compound; symmetry; system; functional; E(ε) − E(0) [meV atom⁻¹]; avg. in-plane stress (+ = tension) [GPa]
monoclinic In6Te2Se3S; Cm, #8; -1.5% equibiaxial strain in (010); PBE+D3(BJ); 2.323; -0.804
rock-salt CdS; Fm-3m, #225; +4.5% equibiaxial strain in (001); MACE-MPA-0 (machine-learned potential); 24.86; 3.694